Compound & Case & Functional & Remark & Result \\
\hline
O2 adsorbed on TiN(111), with a full layer of O in the places of the next N & coverage 1.08 per nm², intact & RPBE & not checked against measurements; an idealized termination; at best metastable, as a reacted form is lower in r2SCAN+rVV10; a bond of the surface opens & adsorption energy (negative if bound) -2.00 eV \\
atomic C on the Nb(110) surface & 1.6 C atoms/nm², most stable site & rev-vdW-DF2 & - & largest displacement of a host atom 0.40 Å; strain energy of the host lattice 0.70 eV \\
NH2 adsorbed on CoSi2(110) exposing both Co and Si atoms & - & rev-vdW-DF2 & this method missed its lab check & formation energy (against NH3(g) and H2(g)) -1.04 eV \\
O-site N in amorphous In-Zn mixed oxide ([In]:[Zn] = 1:3) & O site originally coordinated by three Zn (1.96, 1.96, 1.99 Å) and one In (2.18 Å), EF at the CBM, referenced to ½N2 and ½O2 & HSE06 hybrid DFT & a learned potential made the glass; not checked against measurements, and a related check on crystals missed; one site in one model; may include the glass's own relaxation & formation energy (charge +1) 5.59 eV; formation energy (charge -1) 4.33 eV \\